Calculated properties

Q: What does GGA-PBE give for Tl₂O (#166)?
A: The a-axis length is 3.624 Å and the c-axis length is 40.011 Å.
In the lab, it shows a = 3.516, c = 37.67 Å (trigonal).